Simulation summary

Calculations on BeCdSn₂P₄ (beryllium cadmium tin phosphide) (No. 82) with RPBE yield a harmonic mean of the directional hole effective masses of 0.172 m_0. With DFT-PBEsol, we obtain for Ba2 Ca1 O12 Sr1 Zr4 (No. 139) (remark: doubtful) a harmonic mean of the directional hole effective masses of 1.212 m_0.